Within LAK on r2SCAN geometries, an O atom (bonded to 2 In and 1 Ga; 3.90 Å from the defect) at an O vacancy holding one H (charge +1; as H on metal; the missing O was bonded to 1 In and 2 Zn; nearest metals Zn at 1.8 Å, In at 2.2 Å, Zn at 2.3 Å, In at 2.8 Å and Ga at 3.1 Å) in amorphous InGaZnO4 (cooled at 270 K/ps) (remark: such values missed their lab check; a learned potential made the glass; includes a lasting rearrangement of the glass) is found to have a quadrupole coupling C_Q of ¹⁷O of 3.52 MHz.

Within HSE06 on r2SCAN geometries, an O atom (bonded to 2 In and 1 Ga; 3.53 Å from the defect) at an O vacancy holding two H (charge 0; as two H on metals; the missing O was bonded to 3 In and 1 Zn; nearest metals Zn at 2.1 Å, In at 2.2 Å, In at 2.3 Å, In at 2.5 Å and Zn at 3.1 Å) in a-InGaZnO (In:Ga:Zn = 4:2:3) (remark: such values missed their lab check; a learned potential made the glass) is found to have a quadrupole coupling C_Q of ¹⁷O of 5.40 MHz.